Crystal & Space group & System & Theory & Remark & Result \\
\hline
Ca$_{4}$NiO$_{6}$ & #167 & point defect Ni$_{Ca}$, site 6a at 0 0 0.25, in equilibrium with the phases into which the crystal would decompose & r2SCAN with HSE06 band edges & further charges may be stable & formation energy (E$_{F}$ = E$_{g}$/2) 0.20 eV \\
CaZrGeO$_{5}$ & #2 & point defect Al$_{Ge}$, in the growth that favours it most & r2SCAN with HSE06 band edges & - & formation energy (E$_{F}$ = E$_{g}$/2) 0.79 eV \\
TiCo4Al3 & I4/mmm & - & r2SCAN + SOC & - & Co orbital moment for magnetization along the c axis 0.029 μ_B; Co orbital magnetic moment (spin quantization axis along a) 0.029 μ_B \\
Ba$_{3}$Au$_{2}$Al$_{2}$ & #71 & 197Au Mössbauer effect & r²SCAN & - & quadrupolar splitting for Au -3.53 mm/s; zz component of the Au electric-field-gradient tensor in its principal axis system -32.5 ×10²¹ V/m²; quadrupole asymmetry parameter for gold 0.38 \\